optB86b-vdW predicts that a single SnS<sub>2</sub> sheet on a polar monolayer Al<sub>2</sub>Se<sub>3</sub> substrate of the α-In<sub>2</sub>Se<sub>3</sub> structure type (1×1 on 1×1 cells, the polar layer strained to fit, as the polar layer's dipole switches from away from SnS2 to toward it) (remark: not checked against measurements; rough, as the gap is nearly or fully closed) has a change in the vacuum-to-vacuum electrostatic potential difference, Δ(φ<sub>above</sub> − φ<sub>below</sub>) of 2.860 V, a change in valence band offset (SnS<sub>2</sub> VBM minus polar-layer VBM) of -1.067 eV, a ΔCBO (SnS<sub>2</sub> CBM − polar-layer CBM) of -1.133 eV and a change in the average electrostatic potential at the SnS<sub>2</sub> atoms relative to that at the polar-layer atoms of 1.096 V.